{"compound": "wurtzite AlN with B on 25% of the cation sites, with the dopants confined to every second basal plane", "system": "stress-free, Al36B12N48 cell", "method": "r2SCAN", "longitudinal sound velocity v33^D [km/s]": 11.78}
{"compound": "Zn-Ti co-doped wurtzite GaN with 8.33% Zn and 8.33% Ti on the cation sites", "system": "(0001)-oriented film at +2% biaxial strain, single Ga40Zn4Ti4N48 special quasirandom structure", "method": "LDA", "remark": "not checked against measurements", "longitudinal sound velocity v33^D [km/s]": 7.51}
{"compound": "Lu-substituted wurtzite AlN (41.7% cation-site substitution)", "system": "fully relaxed, single Al28Lu20N48 SQS", "method": "r2SCAN", "longitudinal sound velocity v33^D [km/s]": 6.02}
{"compound": "wurtzite AlN with La on 25% of the cation sites", "system": "stress-free, one quasi-random Al36La12N48 cell", "method": "r²SCAN+rVV10", "longitudinal sound velocity v33^D [km/s]": 7.91}